Calculated properties

CuCe2S4 [P2_1/m] was studied in r2SCAN, where its dNN(Cu–S) equals 2.24 Å and its dNN(Ce–S) equals 2.82 Å.
beta-Zn3P2O8 was studied in r2SCAN, where its dNN(P–O) equals 1.53 Å and its dNN(Zn–O) equals 1.88 Å.
Cu2YKO4 [P4/mmm] was studied in r2SCAN, where its dNN(Cu–O) equals 1.93 Å, its dNN(Y–O) equals 2.39 Å and its dNN(K–O) equals 2.84 Å.
Within r²SCAN+rVV10, BiAlBa2Sb [Pmmn] is found to have a dNN(Al–Sb) of 2.62 Å, a dNN(Al–Bi) of 2.81 Å and a dNN(Ba–Sb) of 3.56 Å.
Within r2SCAN, Mn2NbHf [I4/mmm] is found to have a dNN(Hf–Mn) of 2.86 Å and a dNN(Nb–Mn) of 2.86 Å.
Within r²SCAN+rVV10, La8Sb3Te4Se [R-3m] is found to have a dNN(La–Se) of 3.13 Å, a dNN(La–Sb) of 3.19 Å and a dNN(La–Te) of 3.26 Å.
Zn9Co4Zr11 [Cmmm] was studied in r2SCAN, where its dNN(Zr–Co) equals 2.51 Å, its nearest-neighbour spacing d(Zn–Zn) equals 2.69 Å, its dNN(Co–Zn) equals 2.70 Å and its dNN(Zr–Zn) equals 2.84 Å.
C6H11Cl2N3O10 [P-1] was studied in r²SCAN+rVV10, where its dNN(H–O) equals 0.97 Å, its dNN(H–N) equals 1.02 Å, its dNN(C–H) equals 1.08 Å, its dNN(C–O) equals 1.22 Å, its dNN(C–N) equals 1.33 Å and its dNN(O–Cl) equals 1.44 Å.
Cu2Eu [Imma] was studied in r2SCAN, where its nearest-neighbour spacing d(Cu–Cu) equals 2.53 Å and its dNN(Eu–Cu) equals 3.00 Å.
Within r2SCAN, HfZnN2 [I-42d] is found to have a dNN(Hf–N) of 2.05 Å and a dNN(Zn–N) of 2.07 Å.
Zn5YCa4 [P4/mmm] was studied in r2SCAN, where its dNN(Y–Zn) equals 3.06 Å and its dNN(Ca–Zn) equals 3.15 Å.
Fe4Ir15Pd [P4/mmm] was studied in r2SCAN, where its dNN(Fe–Ir) equals 2.66 Å, its nearest-neighbour spacing d(Ir–Ir) equals 2.68 Å and its dNN(Ir–Pd) equals 2.70 Å.